Computed values

C₈H₁₆O₅Sn (space group C2/c); r2SCAN+rVV10; electric field gradient (EFG) Vzz at tin nuclei: -56.8 ×10²¹ V/m²; tin electric field gradient (EFG) asymmetry parameter: 0.12
La₂YAs₃ (space group I4/mmm); r2SCAN+rVV10; electric field gradient (EFG) Vzz at lanthanum nuclei: 1.78 ×10²¹ V/m²; lanthanum electric field gradient (EFG) asymmetry parameter: 0.00; magnitude of the La quadrupole coupling constant: 8.86 MHz; highest La NQR frequency: 1.90 MHz; electric field gradient (EFG) Vzz at yttrium nuclei: -3.14 ×10²¹ V/m²; yttrium electric field gradient (EFG) asymmetry parameter: 0.00